DFT results

Within PBEsol + Boltzmann transport with a constant relaxation time, LiIrB in Fddd (r2SCAN structure, axes a < b < c) (remark: the same calculation in r2SCAN missed its lab check on Hall coefficients for a constant mean free path) is found to have a low-field Hall coefficient R_0 for H ∥ a at T = 295 K of 17.2 ×10⁻¹⁰ m³/C, an ordinary Hall coefficient R_0 at 295 K in a weak field parallel to b (negative for electron-like carriers) of 11.5 ×10⁻¹⁰ m³/C, a weak-field ordinary Hall constant at 295 K for a c-axis field (positive if hole-like) of -21.2 ×10⁻¹⁰ m³/C and a 295 K ordinary Hall coeff. (low field, avg. over directions, − for electrons, + for holes) of 2.51 ×10⁻¹⁰ m³/C. LaIrSi₃ in I4mm (r2SCAN structure) was studied in LAK + Boltzmann transport with a constant relaxation time (remark: the same calculation in r2SCAN missed its lab check on Hall coefficients for a constant mean free path), where its low-field Hall coefficient R_0 for H ∥ a at T = 295 K equals 1.31 ×10⁻¹⁰ m³/C, its weak-field ordinary Hall constant at 295 K for a c-axis field (positive if hole-like) equals 2.96 ×10⁻¹⁰ m³/C and its 295 K ordinary Hall coeff. (low field, avg. over directions, − for electrons, + for holes) equals 1.86 ×10⁻¹⁰ m³/C. Ta5B6 in Cmmm (r2SCAN structure, axes a < c < b) was studied in PBEsol + Boltzmann transport with a constant mean free path (remark: the same calculation in r2SCAN missed its lab check), where its low-field Hall coefficient R_0 for H ∥ a at T = 295 K equals -4.92 ×10⁻¹⁰ m³/C, its ordinary Hall coefficient R_0 at 295 K in a weak field parallel to b (negative for electron-like carriers) equals -2.74 ×10⁻¹⁰ m³/C, its weak-field ordinary Hall constant at 295 K for a c-axis field (positive if hole-like) equals -0.689 ×10⁻¹⁰ m³/C and its 295 K ordinary Hall coeff. (low field, avg. over directions, − for electrons, + for holes) equals -2.78 ×10⁻¹⁰ m³/C. Nb₅GaSn₂ in I4/mcm (r2SCAN structure) was studied in r²SCAN with spin–orbit coupling + Boltzmann transport with a constant relaxation time (remark: the same calculation in r2SCAN missed its lab check on Hall coefficients for a constant mean free path), where its low-field Hall coefficient R_0 for H ∥ a at T = 295 K equals 1.05 ×10⁻¹⁰ m³/C, its weak-field ordinary Hall constant at 295 K for a c-axis field (positive if hole-like) equals -20.7 ×10⁻¹⁰ m³/C and its 295 K ordinary Hall coeff. (low field, avg. over directions, − for electrons, + for holes) equals -6.19 ×10⁻¹⁰ m³/C.